C (space group Fd-3m), Ni on C's site, charge -1, 3 unpaired electrons by DFT-r2SCAN -> shortest Ni–C distance around Ni (×4) 1.77 Å, Ni–C stretching force constant for the 4 nearest C neighbors 22.9 eV/Å²
3C-SiC (space group F-43m), Ni on Si's site, charge +2 by DFT-PBEsol (remark: from a small supercell, whose images affect the defect strongly) -> shortest Ni–C distance around Ni (×4) 1.90 Å, Ni–C stretching force constant for the 4 nearest C neighbors 7.0 eV/Å²